Computed values

| Compound | Space group | Functional | Remark | Mixing energy relative to Si and Ge in the C2/m structure [meV/atom] |
|---|---|---|---|---|
| Si3Ge5 | Cm | MS2 | doubtful: it includes the strain energy of another functional's geometry | 28.61 |